formula, functional, remark, standard reduction potential vs SHE [V]
one-electron reduction of aqueous [WOF4(H2O)]⁻ to [WF4(OH)2]²⁻, r2SCAN-D4/SMD//B3LYP-D4 with 12 explicit outer waters, the method's mean absolute error on like measurements is 0.30 V, -1.25
2H⁺/2e⁻ reduction of [TeOF(OH)4]⁻ to [TeOF(OH)2]⁻ and 2 H2O in water, DLPNO-CCSD(T)/CBS//B3LYP-D4 plus ωB97M-V/SMD solvation with no outer waters, the same calculation in ωB97M-V/SMD missed its lab check; the method's mean absolute error on like measurements is 0.29 V, 1.04